1. a Si dangling bond (backed by two Si and one O) near the interface of Al2O3 on Si(001), 0.6 Å into the Si from interface 1, the upper (001) face of Si against Al2O3, total charge 0, reaction: Si-H + HF → Si-F + H2: HISS + transition-state theory with a kT/h prefactor (remark: one path at one site in one model; not checked against measurements) lg(k_f/s⁻¹), ZPE-corrected, at 125 °C -9.3, lg(k_f/s⁻¹), ZPE-corrected, at 400 °C 0.0, log10 k_r (s⁻¹, ZPE-corrected, T = 125 °C) -6.8, log10 k_r (s⁻¹, ZPE-corrected, T = 400 °C) 1.5
2. Ir(Me-amd)(CO)2 adsorbed on Ir(111), Me-amd: N,N'-dimethylacetamidinate: RPBE//rev-vdW-DF2 (remark: the same calculation in rev-vdW-DF2 missed its lab check on binding energies) free energy of adsorption with harmonic vibrational contributions at 200 °C and 10 Pa 0.02 eV, free energy of adsorption with harmonic vibrational contributions at 300 °C and 10 Pa 0.33 eV, free energy of adsorption with harmonic vibrational contributions at 400 °C and 10 Pa 0.63 eV
3. amorphous Al2O3 on an amorphous SiO2 substrate, Al atom (bonded to 4 O at 1.71 to 1.82 Å; 2.8 Å from the defect's centre; 3.0 Å into the amorphous Al2O3 from the interface) at an O vacancy with added H (charge +1; 0.3 Å into the amorphous Al2O3 from the interface) in a stack: PBEsol ΔSCF on HSE06 geometries (remark: atoms' shifts narrowly missed their lab check; one small model of the interface; includes a wider rearrangement of the stack; the frozen core made Al's shifts 12% off in test molecules) core-level shift (CLS) of Al 2p from its mean binding energy inside the pristine (defect-free) amorphous Al2O3 0.62 eV, ΔE_init(Al 2p) relative to the mean binding energy inside defect-free a-Al2O3 0.54 eV, total minus initial-state Al 2p BE shift, both measured from the mean line inside the amorphous Al2O3 with the defect absent 0.08 eV
4. amorphous SiO2 with a surface OH density of 4.1 nm⁻², band of the O-H stretch of OH bonded to Si (one mode per cell) at the reacting site after the step O-H* + O-SiMe2(NMe2)* → (O)2SiMe2* + HNMe2 (earlier: SiMe2(NMe2)2 binds at O-H and loses NMe2 as HNMe2), in-plane cell area of 1.5 nm²: r²SCAN+rVV10 (remark: not checked against measurements; one small patch, and a learned potential made the glass; the product may have lower forms) IR band intensity per simulation cell (electric field along the surface normal) 42 km/mol